Simulation summary

| Compound | Space group | Case | Method | Remark | Result |
|---|---|---|---|---|---|
| monoclinic Ag2 Ca4 Sr1 | P2_1/m | - | HSE06 | - | mean density of states in a window of roughly ±0.4 eV centred on EF 0.688 states/eV per atom |
| CuMoO4-III | - | - | HSE06 | not the ground state | calculated widest DOS gap near the Fermi level EF 2.569 eV; calculated occupied-unoccupied gap 2.569 eV; maximum local spin moment 0.771 Bohr magnetons |
| orthorhombic Ag2 In1 | Cmcm | (001) face, 9.6 Å thin film | r2SCAN | - | surface energy γ 0.7 J m⁻² |
| monoclinic Ca2 Fe1 N2 | C2/m | (001) face, 5.6 Å thin film | HSE06 | not the ground state | mean density of states in a window of roughly ±0.2 eV centred on EF 0.159 states/eV per atom; spin polarisation near the Fermi level 39.62 %; maximum local spin moment 2.494 Bohr magnetons |
| chalcopyrite CuBSe2 | I-42d | - | PBEsol | - | C44 66.14 GPa; ν (Hill average) 0.279; isotropic aggregate VP 5.429 km s⁻¹; transverse acoustic velocity vT in polycrystalline form 3.005 km s⁻¹; θD from the mean sound velocity 390.6 K |
| orthorhombic Nb6 Ta1 Ti1 | Amm2 | neutral V(Ta), calculated in a cell of 32 atoms | r2SCAN | - | maximum displacement of a host atom from its unrelaxed position 0.233 Å |
| trigonal As1 Hf1 P1 Ti1 | P-3m1 | Sb(As), 1 out of 8 | r²SCAN+rVV10 | - | ΔE_sub 1.1 eV |
| FeCoP4 | P2/m | neutral Co vacancy, 24-atom cell | WC | - | mean density of states in a window of roughly ±0.4 eV centred on EF 0.379 states/eV per atom; spin polarisation near the Fermi level 6.78 %; total magnetic moment per cell 0.602 Bohr magnetons; maximum local spin moment 0.156 Bohr magnetons |
| orthorhombic Mo2 Nb1 Re1 Te8 | Pmm2 | Se(Te) (site 4 of 4), 1 out of 32 | r²SCAN+rVV10 | - | ΔE_sub -0.6 eV |
| orthorhombic Ba1 O8 Si2 U1 | Cmcm | neutral H(i), calculated in a cell of 24 atoms | DD-r²SCANH | - | calculated widest DOS gap near the Fermi level EF 5.470 eV; calculated occupied-unoccupied gap 5.470 eV; total magnetic moment per cell 1 Bohr magnetons |
| monoclinic C2 Ta1 V1 | C2/m | (100) face, 6.5 Å thin film | PBEsol | - | surface energy γ 1.7 J m⁻² |
| trigonal As4 Ga3 In3 P2 | P3m1 | - | DSH | - | calculated widest DOS gap near the Fermi level EF 1.015 eV; calculated occupied-unoccupied gap 1.015 eV |